DD-PBE0 on HSE06 geometries run on 4H-SiC in No. 186, Pd_Si, 4H polytype, charge -1, spin 3/2, on the hexagonal site of Si, about C3v symmetry, nucleus: Si with 4 C at 1.83 to 1.90 Å, 3.09 Å from the atom with the most spin, mean of 6 alike finished: N↑ − N↓ in the atom's Voronoi cell = 0.025 electrons